Calculated properties

Task: estimate the r²SCAN, for the best-conducting or the mean polarisation result for HfTa3C2 (P-3m1) (remark: above a zero of ε1 at 0.96 eV that is too damped to count).
Answer: energy ħω_pl of the lowest plasma resonance (highest-conductivity or mean polarisation) 21.39 eV